Li6VBr2Cl6 in No. 225
functional: DFT (PBE)
remark: doubtful: it includes the strain energy of another functional's geometry
mixing enthalpy with respect to Fm-3m Li6VCl8 and Fm-3m Li6VBr8: 13.54 meV/atom